Rb2Zn2P2Cl (I4/mmm), (118) surface by PBEsol => E_surf 0.3 J m-2
Fe2CoGa (F-43m), (331) surface by r2SCAN => E_surf 2.1 J m-2
BaAgSb (P63/mmc), (11-24) surface by r2SCAN => E_surf 0.6 J m-2
Ni3Be2Si (10-10) surface (P-3m1), nonmagnetic calculation by r2SCAN => E_surf 2.1 J m-2
CsAsTe (2 0 3) surface (P-42_1c) by r2SCAN+rVV10 => E_surf 0.2 J m-2
PON (0 0 1) surface (P4_1) by r2SCAN => E_surf 1.3 J m-2
Hg2SnSe4 (I-4), (103) surface by r2SCAN+rVV10 => E_surf 0.5 J m-2
Na4Tl4Al6Si6O24BrF (2 1 1) surface (P23) by r2SCAN => E_surf 1.0 J m-2